Computed values

Calculations on the (010) surface of AgInTiS3 [Cmcm] (22.7 Å film) with HSE06 hybrid DFT yield a valence band maximum below the vacuum level of 4.4 eV.